Calculated properties

## NaAg2PdCl8 (sodium silver palladium chloride) in P2/m
DFT (r2SCAN) results
formation energy: -0.8 eV/atom

## KMn(SO4)2 in C2/m
r2SCAN+U results
formation energy: -1.8 eV/atom